Task: estimate the r²SCAN shifted to the HSE06 gap result for Ba<sub>4</sub>PtTi<sub>2</sub>O<sub>10</sub> [No. 64].
Answer: direct optical absorption onset E<sub>onset</sub> at 1 μm⁻¹ 3.89 eV, calculated onset–gap separation (E<sub>onset</sub> − E<sub>gap</sub>) 0.19 eV, direct optical absorption onset E<sub>onset</sub> at 10 μm⁻¹ 4.80 eV, α<sub>dir</sub>(589 nm) 0.00 per μm and theoretical maximum power conversion efficiency of a 0.5 μm thick solar cell from direct absorption 0.2 %

Task: estimate the r2SCAN result for Pd<sub>6</sub>BAs<sub>2</sub> [No. 14].
Answer: cell volume per atom 14.9 A^3/atom